Crystal; Space group; System; Functional; Remark; Result
β-Si₃N₄; -; oxygen–carbon defect pair (O_{N}–C_{Si}), charge 0, spin 1/2, on the N site with 3 Si at a mean 1.73 Å, about Cs symmetry, nucleus: Si with 4 N at 1.73 to 1.78 Å, 2.9 Å from the atom with the most spin, mean of 2 alike; PBEsol on HSE06 geometries; -; N↑ − N↓ in the atom's Voronoi cell 0.030 electrons
Ag; Fm3̄m, #225; substitutional vanadium impurity; PBEsol + defect scattering theory; -; dρ_0/dc (c → 0) 8.41 μΩ cm per at.%
c-ZrO₂ (100) slab in vacuum (Fm-3m, 8 cation layers); -; no adsorbates, symmetry imposed; one-shot HSE06 on r²SCAN+rVV10 orbitals and geometries; not checked against measurements; total energy of the corresponding bulk phase relative to the bulk m-phase (P21/c) 174.4 meV per cation
AlBrI₂ on Al-terminated gamma-TiAl(110); -; -; RPBE//rev-vdW-DF2; "the same calculation in rev-vdW-DF2 missed its lab check; some starts fell apart, so it may be short-lived"; "adsorption energy, with more negative values meaning stronger binding -1.30 eV; formation energy w.r.t. Al(s) + HBr(g) + HI(g) + H₂(g) -4.06 eV"
the second transition state in the aqueous cleavage of the Si-Si bond of Si(OH)3-SiH3 (a cluster model of silicon) by water; -; "2 further explicit waters, in pure water, associative path; at this point: H transfer"; B3LYP-D4/C-PCM; -; "r(Si–Si_leaving) 2.367 angstrom; modulus of the imaginary frequency ωi 443 cm^-1"
Si(100)-(2×1), with one H on each dimer atom; -; "etch step (*Si)SiF3 + HCl(g) → *SiH + SiClF3(g) (HCl breaking the last Si-Si back bond; once the site has reacted with 2 HF), 1.18 nm² cell"; ωB97M-V//r²SCAN+rVV10 with a CCSD(T) cluster correction; "not checked against measurements; a better way to the gas may need less; other bonds change too; the product probably lies well above its usual form"; product desorption energy 0.38 eV
a-InGaZnO₄ at a low density of 5.53 g/cm³; -; "O atom (bonded to 1 Ga and 3 Zn; 3.94 Å from the defect) at an O vacancy holding one H (charge +1; as H on metal; the missing O was bonded to 1 In, 1 Ga and 1 Zn; nearest metals Ga at 1.7 Å, Zn at 2.0 Å, In at 2.3 Å, Ga at 2.8 Å and Ga at 3.3 Å)"; HSE06 on r²SCAN geometries; "such values missed their lab check; a learned potential made the glass; includes a lasting rearrangement of the glass"; C_Q (e²qQ/h) of ¹⁷O -4.16 MHz
(101) surface of α-cristobalite SiO₂ with a single-silanol density of 4.9 nm⁻²; -; "etch step (*O)3ZrF + H2O(g) → (*O)2ZrF(OH)···*OH (H2O adding across the Zr-O back bond; Zr in place of the reacting Si atom), lateral cell size: 1.63 nm²"; r²SCAN+rVV10; -; "Zr-O distance at the transition state (a bond that the reaction forms) 2.12 Å; O-H distance at the transition state (a bond that the reaction forms) 1.15 Å; scissile O–H bond length in the transition structure 1.28 angstrom; lower limit on the imaginary-mode frequency νi at the saddle point 700 cm^-1"
the gas-phase reaction Mo((CH3)3CN)2(N(CH3)2)2 → MoH((CH3)3CN)2(N(CH3)2) + CH3NCH2; -; -; PBE0-D3(BJ); -; "size of the transition state's single imaginary frequency 179 cm^-1; breaking C-H bond distance at the TS 1.954 angstrom; breaking Mo-N bond distance at the TS 2.40 angstrom; TS Mo···H distance (bond formation) 1.813 angstrom"
the reaction SiH4* → SiH3* + H* on Si-terminated PtSi(011) (axes b < a < c); -; -; r²SCAN+rVV10//rev-vdW-DF2; the same calculation in rev-vdW-DF2 missed its lab check; "forward activation barrier from the adsorbed reactant 0.30 eV; energy of the activated complex relative to the reactant in the gas phase 0.06 eV"
Au; Fm3̄m, #225; Pd_Au at the (111) CTB; r²SCAN (VASP); this method missed its lab check; change in fault energy per 1% of sites, estimated for a dilute random solid solution 1.2 mJ/m²
wurtzite GaN; P6₃mc, #186; ruthenium substituting for gallium (Ru_{Ga}), total spin moment of 0 μB in the +1 charge state and 1 μB in the 0 charge state; DD-r²SCAN; such values missed their lab check; "Eem for electron capture at q = +1 (vertical, if radiative) 0.44 eV; vertical optical transition energy for electron ionization at q = 0 1.80 eV; vertical emission energy for radiative hole capture at charge state 0 1.89 eV; vertical optical ionization energy, hole to the valence band, initial charge state +1 3.25 eV"
non-crystalline In–Ga–Zn oxide with [In]:[Ga]:[Zn] = 2:3:1; -; "O atom (bonded to 1 In and 2 Ga; 2.98 Å from the defect) at an O vacancy holding one H (charge -1; as H on metal; the missing O was bonded to 1 In and 2 Ga; nearest metals Ga at 1.6 Å, Ga at 2.2 Å, In at 2.5 Å, Ga at 2.7 Å and Ga at 3.5 Å)"; DFT (r2SCAN); "such values missed their lab check; a learned potential made the glass; it may ionize in a larger cell; metals trap two of the electrons, and in HSE06 such forms are almost never as stable as charge +1"; "C_Q (e²qQ/h) of ¹⁷O 4.95 MHz; ηQ 0.81"
Co(CO)₃(NO)(ads) → Co(CO)₃(ads) + NO(ads) on CoSi₂(111) with Si termination; -; -; RPBE//rev-vdW-DF2; "the path may rise further; only an estimate, as no saddle converged"; energy of the activated complex relative to the reactant in the gas phase 1.01 eV
amorphous indium gallium oxide (1:1 In:Ga) with one O replaced by N; -; O site originally coordinated by two Ga (1.84, 1.84 Å) and one In (2.18 Å), Fermi level at the CBM, referenced to ½N₂ and ½O₂; DFT (r2SCAN); "a learned potential made the glass; not checked against measurements, and a related check on crystals missed; one site in one model"; defect formation energy, q = -1 4.34 eV
amorphous Si₄₆N₃₂C₂₆H₂₈ (SiCN:H, [H] = 21 at.%); -; one Xe atom, at the diffusion bottleneck of one supercell, ring containing 10 Si, 5 C and 5 N, centred 1.66 Å from the nearest atom of the undistorted network, closest approach Xe···H 2.37 Å; PBE0-D3(BJ) on r²SCAN+rVV10 geometries; "not checked against measurements; the glass is a bond-switching model; counted from a lower form of the glass"; "Ea for permeation (highest transition state on the easiest route through the glass vs. the free gas) 3.32 eV; ETS − E_min for diffusion (TS: highest point of the easiest path through the glass, min: lowest-energy site) 3.79 eV"
amorphous Ga2O3; -; "Ga atom (neighbours O at 1.85, 1.85 and 1.86 Å; H at 1.57 Å; nearest metal Ga at 3.06 Å; 1.57 Å from the defect) at an O vacancy holding one H (charge +1; as H on metal; the missing O was bonded to 4 Ga; nearest metals Ga at 1.8 Å, Ga at 2.1 Å, Ga at 2.2 Å, Ga at 2.3 Å and Ga at 3.4 Å)"; LAK on r²SCAN geometries; "such values missed their lab check; a learned potential made the glass"; "C_Q(⁷¹Ga) 16.5 MHz; ηQ 0.75"
bare Rh(111); -; ordered monolayer of the thiol C4H10S (R-SH → RS* + ½ H2, R = butyl), 5.36 molecules per nm², 1 per cell; rev-vdW-DF2; -; "number of tail bonds in the gauche conformation 0 per cell; ⟨N_bonds⟩ (molecule–surface) 3 per molecule; bond length ⟨r(S_mol–Rh_surf)⟩ 2.46 angstrom"
Gd-doped wurtzite AlN with Gd on 8.33% of cation sites; -; zero stress, single Al₄₄Gd₄N₄₈ SQS, monodomain state; DFT (r2SCAN); not checked against measurements; "piezoelectric coefficient e33 1.56 C/m²; piezoelectric coefficient e31 -0.61 C/m²; piezoelectric coefficient e15 -0.33 C/m²; effective piezoelectric stress coefficient e31,f of a clamped film -1.14 C/m²"
Pt3Al; Pm-3m; r2SCAN structure; DFT-PBEsol; the lattice has imaginary phonons at 295 K in one or more functionals; "specific Sharvin conductance, (001) plane 0.763 ×10¹⁵ S/m²; specific Sharvin conductance, (110) plane 0.735 ×10¹⁵ S/m²; specific Sharvin conductance, (111) plane 0.754 ×10¹⁵ S/m²"
amorphous InGaZnO₄ capped with amorphous Al₂O₃; -; "added C atom (bonded to 1 H at 1.09 Å and 3 O at 1.39 to 1.42 Å; 0.6 Å into the amorphous InGaZnO4 from the interface) at C on O's site with added H (charge +4; spin moment 1 μB; 0.4 Å into the amorphous InGaZnO4 from the interface) in a stack"; r²SCAN ΔSCF on HSE06 geometries; "atoms' shifts narrowly missed their lab check; one small model of the interface; the mean of any spin-split line; includes a wider rearrangement of the stack; atoms move off their sites; a lower structure may be missing"; C 1s core-level binding energy referenced to the a-InGaZnO₄ VBM (calibrated against one experimental line) 287.87 eV
(001)-oriented polar orthorhombic HfO₂ (space group Pca2_1) between short-circuited boron-terminated ZrB₂(0001) electrodes; -; tFE = 8 cation layers, ZrB₂ (AlB₂ type) strained to the FE, abrupt interfaces, single domain, P referenced to Fm-3m fluorite; PBEsol with a finer k-mesh on r²SCAN+rVV10 geometries; "the same calculation in r2SCAN+rVV10 missed its lab check; includes any change in the interface's bonding"; n-type Schottky barrier for P away from the electrode relative to P toward it -0.67 eV
Al3Zr; I4/mmm; randomly placed Zr atoms on Al sites, D023 structure, 2.9 per 100 lattice sites, or 4% of the Al sites; LDA on PBEsol geometries; -; N(EF) 0.34 states/(eV atom)
rutile GeO₂; P4₂/mnm, #136; copper substituting for germanium (Cu_{Ge}), ground-state structure at each charge state q; DD-r²SCAN; "the supercell may bias an open shell's anisotropy; not checked against measurements"; "strain derivative of the defect formation energy, dE_f/dε, for biaxial tension in the (001) plane, q = -1, EF at the VBM -40 meV/%; dE^f/dε under [100] uniaxial tension, charge state -1, EF = EV -10 meV/%"